Calculated properties

AM05 gives a neutral missing Pt atom (v_{Pt}) (site 2 of 3) in Yb₃Pt₄ (R-3, no. 148) (supercell of 28 atoms, under ytterbium-rich conditions) (remark: doubtful: it includes the strain energy of another functional's geometry) a formation enthalpy of -0.45 eV.
r²SCAN predicts that a neutral Ta interstitial (Taᵢ) in K₃Ta₂PbO₉ (P-3m1, no. 164) (30-atom supercell, referenced to the pure elements) (remark: doubtful) has a formation enthalpy of -4.94 eV.